With r2SCAN, we obtain for the (101) surface of Ac2RuPtGe2 [Imm2] a surface energy of 1.10 J/m2.
Calculations on ballistically displaced Hg in GaSb subjected to +1% strain with VASP (LDA) yield a barrier against return of 0.106 eV and a pair's relaxation volume of -9.23 Å³.
With r2SCAN, we obtain for Al2NiCo [Fm-3m] a volume of 11.7 Å³/atom.
With ΔSCF with PBEsol, we obtain for {Lu6Ca4Y2}[Al4Hf4](Al12)O48:Ce an emission energy of 2.630 eV.
Calculations on BeZnSr2O4 [I-4] with r2SCAN yield a calculated least direct gap of 3.77 eV.
Calculations on the PdLaGe (11-23) surface [P63/mmc] with r2SCAN yield a work function of 3.43 eV.
Calculations on Pt6Zr7Y3 [P-62m] with r2SCAN yield a magnetic moment of 0.00 μB/atom.
Calculations on the InPt4La (100) surface [F-43m] with r²SCAN+rVV10 (remark: perhaps lowered by a distortion) yield a surface energy of 1.52 J/m2.
With r2SCAN, we obtain for half-Heusler AlLiSi a density of 1.99 g/cm³, an energy above competing phases of -100 meV/atom and a cohesive energy of 3.53 eV/atom.
With r2SCAN, we obtain for the Ir2CsSb2 (001) surface [I4/mmm] (another cut) a surface energy of 0.45 J/m2.
With our DFT code (r²SCAN, Freysoldt), we obtain for Sc–VO pair (threefold O site) in HfO2 at Δμ(O) = −3 eV a depth of the first electron of 1.49 eV, a relaxation energy of the first electron of 1.06 eV and a binding energy of 0.863 eV.
Calculations on EuCo2Al9 [P6/mmm] with r2SCAN yield a density of 4.14 g/cm³, an energy above competing phases of -33 meV/atom, a cohesive energy of 4.07 eV/atom and a states at Fermi level of 0.16 per eV per atom.